Computed values

crystal, system, method, remark, adsorption energy E_ads (negative = exothermic) [eV]
Sr(C5Me5)2 adsorbed on α-cristobalite SiO2(101) with 4.9 single silanols per nm², "molecular adsorbate, areal density 0.61 nm⁻²", rev-vdW-DF2//r²SCAN+rVV10, "the same calculation in r2SCAN+rVV10 missed its lab check; at best metastable, as a reacted form is lower in r2SCAN+rVV10", -1.12